Computed values

Sc2YLuO6 (space group Pm, #6); DFT (PBE); formation energy per atom -3.55 eV atom⁻¹
rutile titanium(IV) oxide (space group P42/mnm, #136), (001) plane strained biaxially by -1.5%; DFT (r2SCAN); strain energy per atom 6.173 meV per atom; mean in-plane stress σ_∥ (positive = tensile) -6.083 GPa